Computed values

Q: What does DFT-PBE give for NdSbTe (I4/mmm)?
A: The formation energy is -1.16 eV/atom.

Task: estimate the DFT (r2SCAN) result for CoAg2Se2 (Ibam).
Answer: formation energy -0.15 eV/atom

Q: What does r2SCAN+D4 give for As3PO2S3 (P21/m)?
A: The volume is 21.5 Å³/atom.

Q: What does DFT (r2SCAN) give for CuKS2 (Cmcm) (no spin)?
A: The density is 2.48 g/cm³ and the cohesive energy is 3.33 eV/atom.